Computed values

At the r2SCAN+rVV10 level, Cd2PI in No. 33 shows a calculated smallest direct band-gap energy E_g,dir of 1.65 eV.